Calculated properties

We ran DFT (r2SCAN) on ordered LaI0.5Cl0.5O3 (P1) and found that its mean atomic volume is 16.4 Å³ per atom.